Calculated properties

Compound  Symmetry  Case  Method  Mean atomic volume [Å^3/atom]
HfAuGa  F-43m, cubic  (001)-plane biaxial strain: +3%  PBEsol  20